Simulation summary

We ran r²SCAN+rVV10 on a SrRuO₃/t-PbTiO₃ (P4mm)/SrRuO₃ (001) junction with RuO₂-terminated electrodes at zero bias (short circuit) (25 cation planes thick, ending in PbO, cubic perovskite SrRuO3 strained to fit the film, abrupt single-domain model, planes counted from the interface that the polarization points away from) (remark: not checked against measurements) and found that its out-of-plane polar cation-anion offset in cation plane 25 is 0.36 Å.